Simulation summary

crystal & space group & system & method & remark & result \\
\hline
GaLa2Si & Pmc21, #26 & - & r²SCAN+SOC & - & E_form -0.77 eV/atom \\
MoFe2Ni & P4/mmm & at 2.5 GPa & EAM (force field) & doubtful: it relaxed to a cell whose proportions differ from the given one's by over 8% & V/N 12.1 Å³/atom \\
Ta2NbAsP2 & Amm2 & -1% uniaxial strain along [001] & r²SCAN & without LO-TO splitting & highest-frequency Γ mode without LO–TO splitting 379 1/cm \\
LiCs2OCl & P4/mmm, #123 & - & HSE12s & - & calculated band gap 3.35 eV \\
Al2In2PAs3 & P-4m2, #115 & - & r²SCAN & without LO-TO splitting & highest-frequency Γ mode without LO–TO splitting 375 1/cm \\
GaPt2Sc & P4/mmm, #123 & - & HSE & - & lowest q = 0 optical phonon frequency ν_opt (minus sign if imaginary) 89.09 1/cm \\
chalcopyrite GaAlAs2 & I-42d & - & r²SCAN & - & E_form -0.54 eV/atom \\
AlInB2P4 & Pmm2, #25 & under an applied pressure of 10 GPa & r²SCANh & - & calculated band gap 0.82 eV \\
Sc2Pd2PBiO2 & P4mm & - & optB88-vdW & - & DOS near EF (about ±0.2 eV) 0.602 states/eV per atom \\
Co4Ga3Ge & P4/mmm & - & PET-OMat-S (machine-learned potential) & - & lowest q = 0 optical phonon frequency ν_opt (minus sign if imaginary) 73.16 1/cm \\
Li5PS & P4/mmm, #123 & - & GGA-PBEsol & - & electron effective mass 0.51 m_0 \\
magnesium selenide (MgSe) & P42/mnm, #136 & biaxial ε∥ = +1.6%, (100) plane & CHGNet 0.3.0 (machine-learned potential) & - & V/N 27.9 Å³/atom \\
SnSiGe2 & P3m1, #156 & uniaxial [1-100] strain of +3% & PET-OMat-S (machine-learned potential) & - & V/N 26.3 Å³/atom \\
NbBiSr2O6 & C2/m, #12 & constrained to the Ba2BiNbO6 lattice & r²SCAN & - & calculated minimum direct band gap 2.563 eV \\
Cu2CdMg & Fm-3m, #225 & - & SG4 & - & V/N 15.2 Å³/atom \\
Hf3Mg2GeO10 & Cm, #8 & - & r²SCAN & - & V/N 12.6 Å³/atom \\
Sc3Zr2TiCo6 & Cmmm & - & GGA-PBEsol & - & E_form -0.36 eV/atom \\
AlGaAsSb & P3m1, #156 & - & TASK & - & electron effective mass 0.28 m_0 \\
BiLi6Sb & P4/mmm, #123 & - & SCAN & doubtful: it includes the strain energy of another functional's geometry & mixing energy relative to Li3Sb and Li3Bi in the Fm-3m structure 2.644 meV per atom \\
TlLuS2 & R-3m, #166 & - & GGA-PBEsol & - & calculated band gap 1.04 eV \\
BiPtTe & Pmn21, #31 & - & mBEEF & - & E_form -0.43 eV/atom \\
Hf2SnSSe5 & P3m1 & +2.4% uniaxial strain along [11-20], other dimensions held & RS-DDH & - & calculated minimum direct band gap 1.788 eV \\
Ge3Si5 & R3m, #160 & uniaxial [0001] strain of +1.6% & PET-OMAD-S (machine-learned potential) & - & V/N 21.1 Å³/atom \\
AlTlLi2Se4 & I-4, #82 & biaxial ε∥ = -3%, (001) plane & r²SCAN & - & lattice parameter along the a axis 5.769 angstrom; cell parameter along the c axis 11.81 angstrom; calculated density 4.741 g/cm3; mean NN distance 2.456 angstrom; minimum first-shell distance around Li 2.505 angstrom; longest Li–neighbour distance in the first coordination sphere 2.525 angstrom \\